Calculated properties

Formula	System	Theory	Remark	Result
amorphous In-Ga-Zn oxide (In:Ga:Zn = 2:1:3)	O atom (bonded to 1 In, 1 Ga and 1 Zn; 3.48 Å from the defect) at interstitial H (charge -1; as a hydroxyl; nearest metals Zn at 2.4 Å, Zn at 2.5 Å, Ga at 2.5 Å, In at 2.8 Å and Ga at 3.0 Å)	LAK on r²SCAN geometries	such values missed their lab check; a learned potential made the glass; metals trap two of the electrons, and in HSE06 such forms are almost never as stable as charge +1; includes a lasting rearrangement of the glass	¹⁷O quadrupolar coupling constant C_Q 4.15 MHz
non-crystalline Ga-Zn oxide of metal composition Ga:Zn = 5:1	O atom (bonded to 2 Ga and 1 Zn; 2.58 Å from the defect) at an O vacancy holding two H (charge 0; as two H on metals; the missing O was bonded to 3 Ga; nearest metals Ga at 1.7 Å, Ga at 1.9 Å, Ga at 2.1 Å, Zn at 2.9 Å and Ga at 3.0 Å)	LAK on r²SCAN geometries	such values missed their lab check; a learned potential made the glass	¹⁷O quadrupolar coupling constant C_Q 4.28 MHz
amorphous In-Ga oxide (In:Ga = 1:1)	O atom (bonded to 2 In and 2 Ga; 2.78 Å from the defect) at interstitial H (charge -1; as H on metal; nearest metals Ga at 1.7 Å, In at 1.9 Å, Ga at 2.9 Å, Ga at 3.0 Å and In at 3.5 Å)	LAK on r²SCAN geometries	such values missed their lab check; a learned potential made the glass; usually not the lowest form at this charge	¹⁷O quadrupolar coupling constant C_Q -2.49 MHz
amorphous Ga-Zn oxide (Ga:Zn = 1:1)	O atom (bonded to 2 Ga and 1 Zn at 1.79 to 2.03 Å), defect-free, quenched sample 3	r²SCAN with semicore states	such values missed their lab check; a learned potential made the glass	¹⁷O quadrupolar coupling constant C_Q -4.33 MHz
amorphous In-Ga-Zn oxide (In:Ga:Zn = 1:4:1)	O atom (bonded to 2 Ga and 1 Zn; 3.19 Å from the defect) at an O vacancy holding one H (charge -1; as H on metal; the missing O was bonded to 3 Ga and 1 Zn; nearest metals Ga at 1.5 Å, Ga at 1.8 Å, Zn at 2.2 Å, Ga at 2.4 Å and Zn at 3.4 Å)	HSE06 on r²SCAN geometries	such values missed their lab check; a learned potential made the glass; it may ionize in a larger cell; metals trap two of the electrons, and in HSE06 such forms are almost never as stable as charge +1	¹⁷O quadrupolar coupling constant C_Q 4.24 MHz
non-crystalline Ga-Zn oxide of metal composition Ga:Zn = 1:2	O atom (bonded to 4 Zn; 3.33 Å from the defect) at interstitial H (charge +1; as a hydroxyl; nearest metals Zn at 2.4 Å, Zn at 2.5 Å, Zn at 2.6 Å, Zn at 3.2 Å and Zn at 3.2 Å)	LAK on r²SCAN geometries	such values missed their lab check; a learned potential made the glass; the sign means little, as η is near 1	¹⁷O quadrupolar coupling constant C_Q 2.53 MHz
non-crystalline Ga-Zn oxide of metal composition Ga:Zn = 2:1	O atom (bonded to 3 Ga at 1.83 to 2.03 Å), defect-free quenched configuration #7	LAK on r²SCAN geometries	such values missed their lab check; a learned potential made the glass	¹⁷O quadrupolar coupling constant C_Q 5.60 MHz
amorphous oxide with a metal composition of In:Ga:Zn = 3:2:1	O atom (bonded to 3 In; 3.19 Å from the defect) at an O vacancy holding one H (charge -1; as H on metal; the missing O was bonded to 1 In, 1 Ga and 2 Zn; nearest metals Ga at 1.8 Å, Zn at 2.1 Å, In at 2.4 Å, Zn at 2.7 Å and Ga at 3.2 Å)	r2SCAN meta-GGA	such values missed their lab check; a learned potential made the glass; it may ionize in a larger cell; metals trap two of the electrons, and in HSE06 such forms are almost never as stable as charge +1	¹⁷O quadrupolar coupling constant C_Q 5.49 MHz; quadrupole asymmetry parameter η 0.38
non-crystalline In-Zn oxide of metal composition In:Zn = 5:1	O atom (bonded to 2 In and 2 Zn; 3.53 Å from the defect) at an O vacancy holding two H (charge +2; as one H on metal and a hydroxyl; the missing O was bonded to 3 In; nearest metals In at 2.0 Å, In at 2.1 Å, In at 2.3 Å, Zn at 3.4 Å and In at 3.6 Å)	HSE06 on r²SCAN geometries	such values missed their lab check; a learned potential made the glass	¹⁷O quadrupolar coupling constant C_Q 2.17 MHz
amorphous oxide with a metal composition of In:Ga:Zn = 2:3:1	O atom (bonded to 4 In; 2.75 Å from the defect) at an O vacancy holding one H (charge +1; as H on metal; the missing O was bonded to 1 In and 2 Ga; nearest metals Ga at 1.6 Å, In at 2.5 Å, Ga at 2.8 Å, Ga at 2.8 Å and In at 3.2 Å)	LAK on r²SCAN geometries	such values missed their lab check; a learned potential made the glass; includes a lasting rearrangement of the glass	¹⁷O quadrupolar coupling constant C_Q 1.39 MHz
amorphous oxide with a metal composition of In:Ga:Zn = 1:1:2	O atom (bonded to 2 In and 2 Zn; 3.09 Å from the defect) at an O vacancy holding one H (charge -1; as H on metal; the missing O was bonded to 1 In and 3 Zn; nearest metals Zn at 1.7 Å, In at 1.8 Å, Zn at 2.2 Å, Zn at 2.5 Å and Zn at 3.5 Å)	HSE06 on r²SCAN geometries	such values missed their lab check; a learned potential made the glass; it may ionize in a larger cell; metals trap two of the electrons, and in HSE06 such forms are almost never as stable as charge +1	¹⁷O quadrupolar coupling constant C_Q -2.93 MHz
non-crystalline In-Zn oxide of metal composition In:Zn = 2:1	O atom (bonded to 4 In at 2.08 to 2.31 Å), defect-free quenched configuration #8	r²SCAN with semicore states	such values missed their lab check; a learned potential made the glass	¹⁷O quadrupolar coupling constant C_Q -2.92 MHz
amorphous In-Ga-Zn oxide (In:Ga:Zn = 10:1:1)	O atom (bonded to 4 In; 3.00 Å from the defect) at an O vacancy holding one H (charge -1; as H on metal; the missing O was bonded to 3 In and 1 Ga; nearest metals In at 1.8 Å, Ga at 1.9 Å, In at 2.4 Å, In at 2.8 Å and In at 3.4 Å)	LAK on r²SCAN geometries	such values missed their lab check; a learned potential made the glass; it may ionize in a larger cell; metals trap two of the electrons, and in HSE06 such forms are almost never as stable as charge +1	¹⁷O quadrupolar coupling constant C_Q 2.02 MHz
a-Ga2O3	O atom (bonded to 3 Ga at 1.84 to 1.96 Å) (the lower in coupling of 2 such), defect-free quenched configuration #6	LAK on r²SCAN geometries	such values missed their lab check; a learned potential made the glass	¹⁷O quadrupolar coupling constant C_Q 5.53 MHz
non-crystalline In-Zn oxide of metal composition In:Zn = 1:5	O atom (bonded to 1 In and 3 Zn at 1.96 to 2.16 Å), defect-free quenched configuration #5	r²SCAN with semicore states	such values missed their lab check; a learned potential made the glass	¹⁷O quadrupolar coupling constant C_Q 2.23 MHz
non-crystalline In-Ga oxide of metal composition In:Ga = 1:5	O atom (bonded to 3 Ga; 2.78 Å from the defect) at an O vacancy (charge +2; the missing O was bonded to 3 Ga; nearest metals Ga at 1.4 Å, Ga at 2.2 Å, Ga at 2.4 Å, Ga at 3.4 Å and Ga at 3.5 Å)	HSE06 on r²SCAN geometries	such values missed their lab check; a learned potential made the glass; the structure isn't a minimum in HSE06; includes a lasting rearrangement of the glass	¹⁷O quadrupolar coupling constant C_Q 5.91 MHz
amorphous oxide with a metal composition of In:Ga:Zn = 5:1:6	O atom (bonded to 4 Zn; 3.21 Å from the defect) at an O vacancy holding one H (charge +1; as H on metal; the missing O was bonded to 2 In and 2 Zn; nearest metals Zn at 1.7 Å, In at 2.0 Å, In at 2.6 Å, Zn at 2.8 Å and Zn at 3.0 Å)	r2SCAN meta-GGA	such values missed their lab check; a learned potential made the glass	¹⁷O quadrupolar coupling constant C_Q 2.63 MHz; quadrupole asymmetry parameter η 0.60
amorphous In-Ga-Zn oxide (In:Ga:Zn = 1:3:2)	O atom (bonded to 1 In and 2 Ga; 3.77 Å from the defect) at an O vacancy holding one H (charge -1; as H on metal; the missing O was bonded to 2 Ga and 1 Zn; nearest metals Ga at 1.5 Å, Ga at 1.6 Å, Zn at 2.0 Å, Ga at 3.5 Å and Zn at 3.5 Å)	r2SCAN meta-GGA	such values missed their lab check; a learned potential made the glass; metals trap two of the electrons, and in HSE06 such forms are almost never as stable as charge +1	¹⁷O quadrupolar coupling constant C_Q 5.05 MHz; quadrupole asymmetry parameter η 0.78
amorphous oxide with a metal composition of In:Ga:Zn = 1:3:6	O atom (bonded to 1 Ga and 2 Zn; 3.01 Å from the defect) (the higher in coupling of 2 such) at an O vacancy holding one H (charge -1; as H on metal; the missing O was bonded to 1 Ga and 2 Zn; nearest metals Ga at 1.8 Å, Zn at 1.9 Å, Zn at 2.5 Å, Ga at 2.9 Å and Zn at 3.4 Å)	LAK on r²SCAN geometries	such values missed their lab check; a learned potential made the glass; it may ionize in a larger cell; metals trap two of the electrons, and in HSE06 such forms are almost never as stable as charge +1	¹⁷O quadrupolar coupling constant C_Q 4.59 MHz
amorphous InGaZnO4 (cooled at 3 K/ps)	O atom (bonded to 1 In, 1 Ga and 1 Zn; to 2 In, 1 Ga and 1 Zn without the defect; 2.83 Å from the defect) at an O vacancy (charge 0; the missing O was bonded to 1 In, 1 Ga and 1 Zn; nearest metals Zn at 1.5 Å, In at 1.6 Å, Ga at 2.6 Å, Ga at 3.3 Å and In at 3.7 Å)	LAK on r²SCAN geometries	such values missed their lab check; a learned potential made the glass	¹⁷O quadrupolar coupling constant C_Q 4.18 MHz
amorphous In-Ga oxide (In:Ga = 2:1)	O atom (bonded to 3 In at 2.05 to 2.15 Å), defect-free, quenched sample 7	r²SCAN with semicore states	such values missed their lab check; a learned potential made the glass	¹⁷O quadrupolar coupling constant C_Q 3.65 MHz
amorphous oxide with a metal composition of In:Ga:Zn = 4:1:1	O atom (bonded to 4 In; 2.88 Å from the defect) at an O vacancy holding one H (charge +1; as H on metal; the missing O was bonded to 3 In; nearest metals In at 2.1 Å, In at 2.2 Å, In at 2.2 Å, In at 3.0 Å and In at 3.5 Å)	r2SCAN meta-GGA	such values missed their lab check; a learned potential made the glass	¹⁷O quadrupolar coupling constant C_Q 2.01 MHz; quadrupole asymmetry parameter η 0.76
non-crystalline Ga-Zn oxide of metal composition Ga:Zn = 1:5	O atom (bonded to 1 Ga and 3 Zn at 1.90 to 2.36 Å), defect-free quenched configuration #4	r²SCAN with semicore states	such values missed their lab check; a learned potential made the glass	¹⁷O quadrupolar coupling constant C_Q -2.74 MHz
non-crystalline In-Zn oxide of metal composition In:Zn = 1:1	O atom (bonded to 2 In and 2 Zn; 3.95 Å from the defect) at an O vacancy (charge +2; the missing O was bonded to 3 In and 1 Zn; nearest metals In at 2.0 Å, Zn at 2.2 Å, In at 2.4 Å, In at 2.5 Å and In at 3.5 Å)	LAK on r²SCAN geometries	such values missed their lab check; a learned potential made the glass	¹⁷O quadrupolar coupling constant C_Q 3.17 MHz